Computed values

SevenNet-l3i5 (machine-learned potential) run on monoclinic Nb3VC2Si2 (space group #6) finished: lowest optical-branch frequency at the BZ center (negative for an imaginary mode) = 130.7 cm-1
PET-OMat-S (machine-learned potential) run on cubic Hf6NiPt (space group #200) finished: lowest optical-branch frequency at the BZ center (negative for an imaginary mode) = 55.26 cm-1
PBEsol run on Ca2SnSe2S (space group Imm2), +2.25% biaxial strain in the (001) plane, other dimensions held finished: lowest optical-branch frequency at the BZ center (negative for an imaginary mode) = 34.26 cm-1, average high-frequency dielectric constant = 9.810, directionally averaged long-wavelength refractive index = 3.132
r2SCAN run on tetragonal zircon BiVO4 (space group I41/amd), +2.25% biaxial strain in the (001) plane finished: lowest optical-branch frequency at the BZ center (negative for an imaginary mode) = 21.94 cm-1